First-principles data

DFT-r2SCAN gives As substituting for S (site 1 of 4) in NbW2MoS8 [P-6m2] (1 in 24) (remark: doubtful) an electronic density of states near the Fermi level (within about 0.4 eV) of 0.267 states/eV per atom.